Computed values

cubic intermetallic LiZrNiAl [#216] / DFT (PBE) / density ρ: 5.22 g cm⁻³ / formation energy with respect to competing phases: -12 meV atom⁻¹ / cohesive energy (E_coh): 4.50 eV/atom